First-principles data

Formula, Symmetry, System, Method, Remark, Result
rhombohedral CoCuAl3, "R3m, No. 160", "(11-20) slab, t_film = 4.1 Å", GGA-PBEsol, -, specific surface energy 1.43 J/m^2
orthorhombic YPtGa4, "Cmcm, No. 63", "(110) slab, t_film = 8.1 Å", GAM, doubtful: it includes the strain energy of another functional's geometry, specific surface energy 1.09 J/m^2
Y4AsP2, P21/m, "neutral P-on-As antisite, 28-atom cell", GGA-PBEsol, -, density of states within about 0.4 eV of the Fermi energy 0.586 states/eV per atom
Cr4Ru, -, "(100) film, approximately 10 Å thick, {210} in cubic notation", r²SCAN, -, E_vac − EF 4.31 eV
orthorhombic HgZn5S3Se3, "Pmm2, No. 25", "V(Se)^{0} center (site 2 of 3), 24-atom cell, μi = μi(pure element)", PBEsol+D3, doubtful: it includes the strain energy of another functional's geometry, defect formation energy 3.52 eV
tetragonal ordered SrZn2Ge0.5Si1.5, "P-4m2, No. 115", "In(Si) center (4-fold site), 1 out of 12", SCAN+rVV10, doubtful, density of states within about 0.4 eV of the Fermi energy 0.184 states/eV per atom
Hf2Fe7, C2/m, "neutral Hf vacancy, 36-atom cell", HSE, -, total spin moment per cell 68 μ_B; maximum spin magnetic moment on a single atom 3.070 μ_B
tetragonal CrPt12Pd3, "P4/mmm, No. 123", "Fe(Pt) center (site 2 of 5), dopant: Fe, 8.33%", HSE, -, density of states within about 0.4 eV of the Fermi energy 0.579 states/eV per atom; DOS spin polarization near EF -6.02 %; total spin moment per cell 10.97 μ_B; maximum spin magnetic moment on a single atom 3.814 μ_B
tetragonal Ba2CuAuO4, "P4/mmm, No. 123", "Cu(i)^{0} center, supercell size: 32 atoms", HSE, doubtful, total spin moment per cell 3.018 μ_B
rhombohedral HgGa4Sb4Te, "R3m, No. 160", -, GGA-PBEsol, -, wavenumber of the lowest-lying optical phonon at the Brillouin zone centre (negative if imaginary) 20.94 cm⁻¹
TiPd2Sn, -, "(110) film, around 9 Å in thickness", MVS, -, E_vac − EF 4.43 eV
trigonal FeCo8Ni3, "P-31m, No. 162", "(10-10) slab, t_film = 11.1 Å", r2SCAN+rVV10, -, E_vac − EF 4.56 eV
monoclinic ordered Cd2Zr0.75Ti0.25O4, "P2, No. 3", -, HSE, -, E_onset (α = 10 μm⁻¹) 4.359 eV; reflectance R at λ = 589 nm 12.04 %; real part of the complex refractive index at 589 nm 2.063; optical extinction coefficient at a wavelength of 589 nm 0.000; real part of the complex refractive index at 193 nm 2.263; optical extinction coefficient at a wavelength of 193 nm 0.809
rhombohedral LaNi2Ga, "R-3m, No. 166", "(10-10) slab, t_film = 12.0 Å", HSEsol, -, calculated band gap 0.00 eV
orthorhombic Nb6Mo5Pt, "Immm, No. 71", "(001) slab, t_film = 6.8 Å", r²SCAN, -, nearest-neighbor distance averaged over all atoms 2.729 Å; film thickness (nucleus to nucleus) 4.490 Å; shortest interatomic contact 2.703 Å
tetragonal PtB, "I4/mmm, No. 139", "(100) slab, t_film = 7.6 Å", HISS+SOC, -, calculated band gap 0.00 eV